formula; case; functional; remark; result
Si32P4O74 model of phosphosilicate glass with one phosphorus atom per eight silicon atoms; reaction P-O + HBr → P-Br + H-O of one molecule with one P-O bond, at a representative 1.54 Å P–O bond, attacked P coordinated by 4 O, leaving O by 1 P and 1 Si, P–O–Si angle 157°; r2SCAN+rVV10; "the glass is a bond-switching model; rough, as the saddle's unstable mode wasn't resolved"; ΔZPE‡ relative to the separated gas molecule and glass host 0.10 eV
β-Si3N4 (0001) surface with NH2 and NH densities of 6.0 and 6.0 nm⁻², respectively; reaction N-H* + Mn(EtCp)2 → N-Mn(EtCp)* + EtCpH (first ligand exchange), 1.50 nm² slab cell; r2SCAN+rVV10; the gas's spin state is unsure; "ΔE_ZPE of the TS with respect to the separated reactants -0.11 eV; zero-point vibrational contribution to ΔE_ads in the pre-reaction state 0.07 eV; change in zero-point energy from the separated reactants to the separated products -0.02 eV"
Ga2O3 (amorphous); reaction Ga-O + NH3 → Ga-NH2 + H-O of one molecule with one Ga-O bond, single typical site: bond length 1.88 Å, Ga under attack with 4 O neighbors, departing O with 3 Ga neighbors and angles to the bond of 123° and 136°; r2SCAN+rVV10; "a learned potential made the glass; other bonds change too; the attacked bond doesn't fully break"; "ΔZPE‡ relative to the separated gas molecule and glass host 0.02 eV; ZPE-corrected minus uncorrected reaction energy (both measured from the free gas and the empty glass) 0.15 eV"
Hf2Si2O5N2 (amorphous); reaction Si-O + NH3 → Si-NH2 + H-O of one molecule with one Si-O bond, reaction at one typical bond 1.6 Å long, with 2 O and 2 N around the attacked silicon and 1 Si and 2 Hf around the outgoing oxygen, whose remaining bonds lie 94° and 154° from the reacting bond; r2SCAN+rVV10; "a learned potential made the glass; other bonds change too; the highest of 3 saddles; rough, as the saddle's unstable mode wasn't resolved; a higher saddle may lie on the way"; ΔZPE‡ relative to the separated gas molecule and glass host 0.09 eV